First-principles data

Compound & Space group & Case & Theory & Remark & Result \\
\hline
SnSiGe$_{2}$ & P$\bar{4}$m2 & neutral Sn on the Si site, 32-atom host supercell & r²SCAN & - & mean outward displacement of first-shell atoms from the defect site 0.162 Å; maximum displacement of a host atom from its unrelaxed position 0.177 Å \\
Pt3Ni5GeSi3 & Pm & neutral O interstitial, 24-atom cell, from the pure elements & r2SCAN+rVV10 & - & energy of formation 0.80 eV \\
CoZnO2 & Pc & neutral Co-on-Zn antisite, 32-atom cell & HSE & - & DOS near E$_{F}$ (about ±0.4 eV) 0.000 states/eV per atom; M$_{tot}$ per cell 3 μ_B; maximum site-projected spin moment 2.449 μ_B \\
ScBi$_{3}$O$_{6}$ (010) surface & P2$_{1}$/c & 6.2 Å thick layer & SevenNet-l3i5 (machine-learned potential) & - & γ$_{surf}$ 0.46 J/m2 \\
Zr$_{2}$Mo$_{6}$S$_{15}$Cl & P1 & - & DFT-LDA & - & DOS near E$_{F}$ (about ±0.4 eV) 0.272 states/eV per atom \\
Ti$_{4}$Ru$_{2}$NiAl$_{9}$ & P4mm & neutral Ti monovacancy (site 4 of 4), 32-atom host supercell & r2SCAN+SOC & - & DOS near E$_{F}$ (about ±0.4 eV) 0.602 states/eV per atom \\
CoNi$_{2}$Zn & P4/mmm & - & PET-OMat-S (machine-learned potential) & - & formation energy -0.09 eV atom⁻¹ \\
NbVNi$_{6}$ & P$\bar{6}$m2 & - & GGA-PBEsol & - & computed band gap 0.00 eV \\
Zr$_{10}$Si$_{7}$ & P$\bar{3}$1m & Ga substitutional on Si (6-fold site), 1 out of 21 & HSE & - & DOS near E$_{F}$ (about ±0.4 eV) 0.468 states/eV per atom \\
Cr$_{3}$Ir & Pm$\bar{3}$n & In substitutional on Ir, 1 out of 8 & rMS-RPBEl & - & energy of substitution 2.00 eV \\
Fe$_{2}$CoNi (11$\bar{2}$0) surface & R3m & 4.9 Å thick layer & DFT-LDA & doubtful: the cells may differ in a second way, such as a distortion that only some of them made, so their differences needn't come from the stated change & DOS near E$_{F}$ (about ±0.2 eV) 1.203 states/eV per atom; spin polarization P close to the Fermi level -70.97 % \\
AuCu3Sn2Bi2 & P3m1 & - & GGA-PBEsol & - & DOS near E$_{F}$ (about ±0.2 eV) 0.416 states/eV per atom; arithmetic mean of the Voigt and Reuss shear moduli 28.87 GPa; Hill-averaged Young's modulus 78.06 GPa; second-order elastic constant C$_{11}$ 117.0 GPa; second-order elastic constant C$_{12}$ 78.75 GPa; second-order elastic constant C$_{13}$ 63.88 GPa \\
La2Pd4As3Te & P-4m2 & neutral As vacancy (5-fold site), 30-atom cell & r²SCAN & - & mean outward displacement of first-shell atoms from the defect site -0.523 Å; maximum displacement of a host atom from its unrelaxed position 1.558 Å \\
CaCo3Ga2 & P6/mmm & Ti substituting for Ca, 1 in 6 & GGA-PBEsol & - & a 5.075 Å; lattice constant c 3.825 Å; ⟨d$_{NN}$⟩ (dopant site, 18-fold coordination) 3.096 Å; relative change in mean atomic volume -1.441 % \\
Ti$_{2}$AlN MAX phase (10$\bar{1}$0) surface & - & 5.1 Å thick layer & GGA-PBEsol & - & work function φ 4.17 eV \\
TaSn$_{2}$S$_{4}$Se$_{2}$ & P$\bar{3}$m1 & neutral interstitial Sn, 36-atom host supercell & r2SCAN+D3(BJ)-ATM+SOC & - & DOS near E$_{F}$ (about ±0.4 eV) 0.250 states/eV per atom \\